r²SCAN run on Ba2Cu2O11Tb2Ti2 [P4/mmm] (remark: has imaginary modes; without LO-TO splitting) finished: highest optical phonon frequency at Γ = 761 1/cm
r²SCAN run on Tb2O2S [P-3m1], at 600 K finished: 50% thermal conductivity accumulation frequency = 71 1/cm, 90% thermal conductivity accumulation frequency = 151 1/cm
r²SCAN and r²SCAN+rVV10 run on Se2Zr [P6_3mc] finished: electronic dielectric constant = 10.2, ionic dielectric constant ε_ion = 28.3, index of refraction = 3.20, Δn = 1.131, reflectance in the transparent region below the gap = 0.274, electronic dipole polarizability = 14.1 Å³ per formula unit
r²SCAN + spin-orbit coupling run on Se2Te [R-3m] (remark: The undoped crystal's own electrons and holes change the coefficient by 10 μV/K or more up to 10¹⁹ per cm³ at 300 K, up to 10²⁰ at 600 K and up to 10²⁰ at 900 K, and the second set's often at heavier doping and lower temperature too. Those values, of which some even have their sign reversed, hang on the gap, and on giving electrons and holes the same relaxation time. r2SCAN usually makes a gap too narrow. HSE06 gives these bands a gap of 0.21 eV) finished: intrinsic charge-carrier density (n_i, 300 K) = 5.9e+17 cm^-3, intrinsic charge-carrier density (n_i, 600 K) = 5.8e+18 cm^-3, intrinsic charge-carrier density (n_i, 900 K) = 2e+19 cm^-3
r²SCAN run on NdOPZn [R-3m] finished: electron Fröhlich coupling constant = 1.11, conduction-band polaron binding energy = 55 meV, polaron effective mass m*_p (electron) = 0.93 m_e, valence-band Fröhlich constant = 0.935, E_b (hole polaron) = 46 meV, hole effective mass including the polaron correction = 0.56 m_e
r²SCAN+rVV10 run on rucklidgeite (PbBi2Te4) [R-3m] finished: V/N = 35 Å3/atom
r²SCAN+rVV10 run on FeOCl-type BrNTi (remark: without LO-TO splitting) finished: highest optical phonon frequency at Γ = 660 1/cm
HSE06 + spin-orbit coupling run on Al3AsTe3 [Cm], holes finished: absolute Seebeck coefficient S(T = 900 K) at doping level N = 1e+18 cm⁻³ = 622 μV K⁻¹, absolute Seebeck coefficient S(T = 900 K) at doping level N = 1e+19 cm⁻³ = 462 μV K⁻¹, absolute Seebeck coefficient S(T = 900 K) at doping level N = 1e+20 cm⁻³ = 265 μV K⁻¹, absolute Seebeck coefficient S(T = 900 K) at doping level N = 1e+21 cm⁻³ = 75 μV K⁻¹